Calculated properties

Task: estimate the PBEsol result for a (100)-oriented surface of TiVO4 in P-421m, No. 113 (film thickness 9.1 Å) (remark: doubtful).
Answer: DOS near EF (about ±0.2 eV) 0.228 states/eV per atom and degree of spin polarisation around EF 97.36 %

Task: estimate the PBE result for a (100)-oriented surface of D0a TaNi3 (film thickness 6.4 Å).
Answer: DOS near EF (about ±0.2 eV) 0.463 states/eV per atom

Q: What does PW91 give for the (100) surface of CaNi2As2 in I4/mmm (4.1 Å film)?
A: The DOS near EF (about ±0.2 eV) is 0.558 states/eV per atom.

Task: estimate the PBE result for SnSi2CGe2 in Cm, No. 8.
Answer: DOS near EF (about ±0.2 eV) 0.167 states/eV per atom

Task: estimate the PBEsol result for a (10-10)-oriented surface of In2BiTe3 in P-3m1, No. 164 (film thickness 7.7 Å) (remark: doubtful).
Answer: DOS near EF (about ±0.2 eV) 0.463 states/eV per atom

Q: What does PBEsol give for a slab model of the (11-20) surface of silver (~7 Å thick, outermost Ag replaced by In) (remark: doubtful: the k-mesh, or the interpolation on it, may be too coarse)?
A: The DOS near EF (about ±0.2 eV) is 0.361 states/eV per atom.

Task: estimate the PBEsol result for a (110)-oriented surface of Fe3Ni2 in C2/m, No. 12 (film thickness 7.5 Å).
Answer: DOS near EF (about ±0.2 eV) 1.102 states/eV per atom, degree of spin polarisation around EF -65.61 % and largest on-site spin moment 2.812 μB

Q: What does PBEsol give for the (010) surface of Li2VMoO4 in C2/m (4.1 Å film)?
A: The DOS near EF (about ±0.2 eV) is 0.220 states/eV per atom and the degree of spin polarisation around EF is 22.72 %.

Task: estimate the r2SCAN result for a freestanding sheet of Mn2SbPSe6 in R3, No. 146 (layer count 2).
Answer: DOS near EF (about ±0.2 eV) 0.295 states/eV per atom, degree of spin polarisation around EF 98.78 % and largest on-site spin moment 4.048 μB

Q: What does LDA give for Pt2Al3 in P-3m1, No. 164?
A: The DOS near EF (about ±0.2 eV) is 0.172 states/eV per atom.

Q: What does LDA give for a slab model of the (110) surface of tin (~12 Å thick, outermost Sn replaced by Ge)?
A: The DOS near EF (about ±0.2 eV) is 0.700 states/eV per atom.

Task: estimate the PBE result for a (110)-oriented surface of lithium cobalt oxide in P4/mmm, No. 123 (film thickness 6.3 Å).
Answer: DOS near EF (about ±0.2 eV) 0.526 states/eV per atom, degree of spin polarisation around EF -47.78 % and largest on-site spin moment 2.251 μB